{"formula": "CaYPt2", "case": "(110) film, about 10 Å thick (on the ordered crystal's own axes), with Sc for the outermost Ca", "xc": "HISS", "theoretical band gap [eV]": 0.00}